First-principles data

Task: estimate the r2SCAN meta-GGA result for calcite-type GaBO3 [R-3c].
Answer: Ga-projected ⟨ω<sub>ph</sub>⟩ 229 cm^-1, B-projected ⟨ω<sub>ph</sub>⟩ 912 cm^-1 and O-projected ⟨ω<sub>ph</sub>⟩ 556 cm^-1

Q: What does r2SCAN meta-GGA give for orthorhombic Sr<sub>2</sub>Si<sub>5</sub>N<sub>8</sub> [Pmn2<sub>1</sub>]?
A: The largest linear electro-optic coefficient is 0.73 pm/V, the (n³r)_max is 6.52 pm/V and the max. EO figure of merit n³r/ε<sub>r</sub> (ε<sub>r</sub> parallel to the field) is 0.53 pm/V.

Q: What does HSE06 + spin-orbit coupling give for electrons in TaSbO5 [C2/c]?
A: The Seebeck coefficient at 300 K and a carrier concentration of 1e+18 cm⁻³ is -510 μV/K, the Seebeck coefficient at 300 K and a carrier concentration of 1e+19 cm⁻³ is -314 μV/K, the Seebeck coefficient at 300 K and a carrier concentration of 1e+20 cm⁻³ is -136 μV/K and the Seebeck coefficient at 300 K and a carrier concentration of 1e+21 cm⁻³ is -45 μV/K.

Q: What does r2SCAN+U give for monoclinic La<sub>2</sub>ZnMnO<sub>6</sub> [P2<sub>1</sub>/c] (at T = 300 K)?
A: The cubic anharmonic force as a percentage of the harmonic force at classical thermal displacements is 14, the four-phonon percentage of the total scattering rate of heat-carrying phonons is 6 and the wave-like tunneling share of κ<sub>L</sub> in percent is 13.

Task: estimate the r2SCAN + spin-orbit coupling result for rhombohedral ZnGa<sub>4</sub>As<sub>4</sub>S [R3m] (remark: The undoped crystal's own electrons and holes change the coefficient by 10 μV/K or more up to 10¹⁸ per cm³ at 900 K, and the second set's often at heavier doping and lower temperature too. Those values hang on the gap, and on giving electrons and holes the same relaxation time. r2SCAN usually makes a gap too narrow. HSE06 gives these bands a gap of 1.32 eV).
Answer: Seebeck coefficient along a at zero doping and T = 600 K -482 μV/K, Seebeck coefficient along a at zero doping and T = 900 K -361 μV/K, intrinsic S<sub>cc</sub>(600 K) -856 μV/K and intrinsic S<sub>cc</sub>(900 K) -612 μV/K

Q: What does r2SCAN + spin-orbit coupling give for monoclinic PbS<sub>3</sub> [P2<sub>1</sub>/m] (remark: The undoped crystal's own electrons and holes change the coefficient by 10 μV/K or more up to 10¹⁸ per cm³ at 600 K and up to 10¹⁹ at 900 K, and the second set's often at heavier doping and lower temperature too. Those values hang on the gap, and on giving electrons and holes the same relaxation time. r2SCAN usually makes a gap too narrow. HSE06 gives these bands a gap of 0.60 eV)?
A: The σ/τ (no doping, third principal direction, T = 300 K) is 0.00029 ×10¹⁸ per Ω m s, the σ/τ (no doping, third principal direction, T = 600 K) is 0.025 ×10¹⁸ per Ω m s and the σ/τ (no doping, third principal direction, T = 900 K) is 0.14 ×10¹⁸ per Ω m s.

Task: estimate the r2SCAN+rVV10 result for orthorhombic Cs<sub>2</sub>Pd<sub>3</sub>Te<sub>4</sub> [Fmmm] (at T = 300 K).
Answer: cubic anharmonic force as a percentage of the harmonic force at classical thermal displacements 24, four-phonon percentage of the total scattering rate of heat-carrying phonons 13 and wave-like tunneling share of κ<sub>L</sub> in percent 6

Q: What does r2SCAN+rVV10 give for Cs2O2 [Immm]?
A: The root-mean-square displacement of Cs along one axis at 298 K is 0.151 Å and the root-mean-square displacement of O along one axis at 298 K is 0.159 Å.

Task: estimate the r2SCAN+rVV10 result for triclinic Pb<sub>2</sub>HgCrO<sub>6</sub> [P-1].
Answer: constant-volume specific heat capacity at 298 K 0.260 J g⁻¹ K⁻¹

Q: What does r2SCAN + spin-orbit coupling give for electrons in cubic Laves phase PrPt<sub>2</sub> (remark: The undoped crystal's own electrons and holes change the coefficient by 10 μV/K or more up to 10²¹ per cm³ at 300 K, up to 10²¹ at 600 K and up to 10²¹ at 900 K, and the second set's often at heavier doping and lower temperature too. Those values, of which some even have their sign reversed, hang on the overlap, and on giving electrons and holes the same relaxation time)?
A: The Seebeck coefficient at 600 K and a carrier concentration of 1e+18 cm⁻³ is 33 μV/K, the Seebeck coefficient at 600 K and a carrier concentration of 1e+19 cm⁻³ is 33 μV/K, the Seebeck coefficient at 600 K and a carrier concentration of 1e+20 cm⁻³ is 33 μV/K and the Seebeck coefficient at 600 K and a carrier concentration of 1e+21 cm⁻³ is 27 μV/K.

Task: estimate the r2SCAN+rVV10 and r2SCAN result for hexagonal MoSe<sub>2</sub> [P-6m2].
Answer: effective LO phonon energy ħω_LO 37 meV

Task: estimate the HSE06 + spin-orbit coupling result for holes in triclinic Na<sub>2</sub>S<sub>2</sub>O<sub>7</sub> [P-1] (remark: The holes are so heavy that they may hop rather than move in bands, which the calculation assumes).
Answer: Seebeck coefficient at 300 K and a carrier concentration of 1e+18 cm⁻³ 721 μV/K, Seebeck coefficient at 300 K and a carrier concentration of 1e+19 cm⁻³ 522 μV/K, Seebeck coefficient at 300 K and a carrier concentration of 1e+20 cm⁻³ 324 μV/K and Seebeck coefficient at 300 K and a carrier concentration of 1e+21 cm⁻³ 130 μV/K

Task: estimate the HSE06 + spin-orbit coupling result for electrons in orthorhombic Ba<sub>2</sub>SiS<sub>4</sub> [Pnma].
Answer: Seebeck coefficient at 900 K and a carrier concentration of 1e+18 cm⁻³ -680 μV/K, Seebeck coefficient at 900 K and a carrier concentration of 1e+19 cm⁻³ -482 μV/K, Seebeck coefficient at 900 K and a carrier concentration of 1e+20 cm⁻³ -287 μV/K and Seebeck coefficient at 900 K and a carrier concentration of 1e+21 cm⁻³ -120 μV/K

Q: What does PBEsol + spin-orbit coupling give for sudburyite (PdSb) [P63/mmc]?
A: The λ<sub>ep</sub> is 0.53, the relative contribution of the three lowest phonon branches to λ is 59 %, the SC transition temperature (Tc) is 0.88 K, the T<sub>c</sub> (anisotropic) is 1.0 K, the Tc (McMillan) is 1.0 K and the Allen–Dynes T<sub>c</sub> is 1.0 K.
When it is measured, the superconducting temperature is 1.5 K (B8_1).

Q: What does HSE06 + spin-orbit coupling give for triclinic ZnInAlTe<sub>3</sub>Se [P1]?
A: The intrinsic Seebeck coefficient along the direction of highest electrical conductivity at 900 K is -2 μV/K, the zero-doping Seebeck coefficient at 900 K in the second most conductive principal direction is -271 μV/K and the 900 K undoped thermopower along the axis of third-highest σ is -434 μV/K.

Q: What does r2SCAN + spin-orbit coupling give for electrons in isokite (CaMg(PO<sub>4</sub>)F)?
A: The peak thermoelectric power factor per relaxation time at 300 K is 3.0 ×10¹⁰ W/(m K² s), the peak thermoelectric power factor per relaxation time at 600 K is 8.2 ×10¹⁰ W/(m K² s) and the peak thermoelectric power factor per relaxation time at 900 K is 15 ×10¹⁰ W/(m K² s).

Q: What does r2SCAN meta-GGA give for enargite-type Cu<sub>3</sub>PS<sub>4</sub> (at T = 300 K)?
A: The κ<sub>lat</sub> (a axis) is 4.4 W m-1 K-1, the lattice thermal conductivity along [010] is 4.1 W m-1 K-1 and the c-axis lattice thermal conductivity is 5.7 W m-1 K-1.

Q: What does r2SCAN+rVV10 give for tetragonal Sr<sub>4</sub>SnS<sub>5</sub> [I4] (at T = 300 K)?
A: The phonon frequency at 50% of cumulative κ<sub>lat</sub> (grain size 100 nm) is 78 cm^-1 and the phonon frequency at 90% of cumulative κ<sub>lat</sub> (grain size 100 nm) is 151 cm^-1.

Q: What does r2SCAN meta-GGA give for tetragonal BaZrO<sub>3</sub> [I4/mcm]?
A: The ε<sub>s</sub> is 53.2.
Measurements on BaZrO3 (perovskite, Pm-3m) find a static permittivity of 43 (298 K).

Q: What does r2SCAN meta-GGA give for monoclinic Gd<sub>11</sub>Y<sub>5</sub>O<sub>24</sub> [C2]?
A: The root-mean-square displacement of Gd along one axis at 298 K is 0.063 Å, the root-mean-square displacement of Y along one axis at 298 K is 0.066 Å and the root-mean-square displacement of O along one axis at 298 K is 0.077 Å.

Q: What does r2SCAN meta-GGA give for tetragonal ordered ZnTe<sub>0.5</sub>Se<sub>0.5</sub> [P-4m2]?
A: The Zn rms vibrational amplitude per axis at 0 K is 4.9 pm, the Zn rms vibrational amplitude per axis at 300 K is 11.6 pm, the Se rms vibrational amplitude per axis at 0 K is 4.2 pm, the Se rms vibrational amplitude per axis at 300 K is 9.8 pm, the Te rms vibrational amplitude per axis at 0 K is 3.8 pm and the Te rms vibrational amplitude per axis at 300 K is 9.8 pm.

Task: estimate the HSE06 + spin-orbit coupling result for holes in tetragonal Ag<sub>2</sub>CuPS<sub>4</sub> [I-4].
Answer: Seebeck coefficient at 600 K and a carrier concentration of 1e+18 cm⁻³ 764 μV/K, Seebeck coefficient at 600 K and a carrier concentration of 1e+19 cm⁻³ 566 μV/K, Seebeck coefficient at 600 K and a carrier concentration of 1e+20 cm⁻³ 370 μV/K and Seebeck coefficient at 600 K and a carrier concentration of 1e+21 cm⁻³ 191 μV/K

Task: estimate the r2SCAN+rVV10 result for In2AsP [P-4m2] (at 600 K).
Answer: cubic anharmonic force as a percentage of the harmonic force at classical thermal displacements 26, four-phonon percentage of the total scattering rate of heat-carrying phonons 45 and wave-like tunneling share of κ<sub>L</sub> in percent 0.00

Q: What does r2SCAN + spin-orbit coupling give for orthorhombic Sr<sub>2</sub>Zn<sub>3</sub>O<sub>5</sub> [Immm] (remark: The undoped crystal's own electrons and holes change the coefficient by 10 μV/K or more up to 10¹⁸ per cm³ at 900 K, and the second set's often at heavier doping and lower temperature too. Those values hang on the gap, and on giving electrons and holes the same relaxation time. r2SCAN usually makes a gap too narrow. HSE06 gives these bands a gap of 2.01 eV)?
A: The S (undoped, τ ∝ 1/DOS, 600 K) is -813 μV/K and the S (undoped, τ ∝ 1/DOS, 900 K) is -546 μV/K.

Q: What does r2SCAN meta-GGA give for monoclinic SrBiO<sub>2</sub>(NO<sub>3</sub>) [Cm]?
A: The ΔE<sub>hull</sub> is 0.0 meV/atom, the cohesive energy E<sub>c</sub> is 4.38 eV atom⁻¹, the calculated density is 5.41 g/cm³ and the formation enthalpy with spin-orbit coupling is -1.449 eV atom⁻¹.

Q: What does r2SCAN + spin-orbit coupling give for monoclinic BiInO<sub>4</sub> [P2/c] (remark: The undoped crystal's own electrons and holes change the coefficient by 10 μV/K or more up to 10¹⁹ per cm³ at 300 K, up to 10²⁰ at 600 K and up to 10²¹ at 900 K, and the second set's often at heavier doping and lower temperature too. Those values, of which some even have their sign reversed, hang on the gap, and on giving electrons and holes the same relaxation time. r2SCAN usually makes a gap too narrow. HSE06 gives these bands a gap of 1.16 eV)?
A: The σ/τ (no doping, third principal direction, T = 300 K) is 0.035 ×10¹⁸ per Ω m s, the σ/τ (no doping, third principal direction, T = 600 K) is 1.0 ×10¹⁸ per Ω m s and the σ/τ (no doping, third principal direction, T = 900 K) is 3.2 ×10¹⁸ per Ω m s.

Task: estimate the PBEsol + spin-orbit coupling result for tetragonal YAu<sub>2</sub> [I4/mmm].
Answer: phonon cutoff energy 24 meV

Q: What does r2SCAN+rVV10 give for trigonal BSeF [P3m1] (remark: without LO-TO splitting)?
A: The highest Γ-point phonon frequency is 1229 cm^-1.

Q: What does HSE06 + spin-orbit coupling give for holes in cubic K<sub>2</sub>Pb<sub>2</sub>O<sub>3</sub> [I2<sub>1</sub>3]?
A: The Seebeck coefficient at 600 K and a carrier concentration of 1e+18 cm⁻³ is 432 μV/K, the Seebeck coefficient at 600 K and a carrier concentration of 1e+19 cm⁻³ is 240 μV/K and the Seebeck coefficient at 600 K and a carrier concentration of 1e+20 cm⁻³ is 89 μV/K.

Q: What does r2SCAN meta-GGA give for orthorhombic BaVN<sub>2</sub> [Cmce] (at T = 600 K)?
A: The phonon frequency at 50% of cumulative κ<sub>lat</sub> (grain size 100 nm) is 85 cm^-1 and the phonon frequency at 90% of cumulative κ<sub>lat</sub> (grain size 100 nm) is 382 cm^-1.

Q: What does r2SCAN meta-GGA give for LaBi5O9 [Cm] (remark: has imaginary modes; without LO-TO splitting)?
A: The highest Γ-point phonon frequency is 620 cm^-1.

Q: What does HSE06 hybrid DFT give for AgBi2VO6 [R3]?
A: The high-frequency dielectric constant is 6.20, the RI is 2.49, the birefringence is 0.303, the sub-bandgap reflectance is 0.182 and the electronic contribution to the polarizability is 21.2 Å³ per formula unit.